Calculated properties

| crystal | symmetry | case | functional | remark | defect formation enthalpy ΔHf [eV] |
|---|---|---|---|---|---|
| Ti3CrC4 | R-3m | neutral C vacancy (next to 6 Ti), 32-atom cell, from the pure elements | r2SCAN+rVV10 | doubtful: it includes the strain energy of another functional's geometry | 1.3 |
| Hf3PtCu2Zn3 | P31m, #157 | point defect Pt(Zn)^{×}, vs. pure elements, 27 atoms/cell | r2SCAN+D3(BJ) | doubtful: it includes the strain energy of another functional's geometry | -1.0 |
| K2CaSnO4 | P2/m | neutral Sn vacancy, 32-atom cell, from the pure elements | SevenNet-l3i5+D3(BJ) (machine-learned potential) | - | 9.6 |
| Rh3CuAl4 | Pmmm, #47 | point defect V(Al)^{×} (next to 4 Cu and 4 Rh), vs. pure elements, 32 atoms/cell | PET-OMAD-S (machine-learned potential) | - | 2.0 |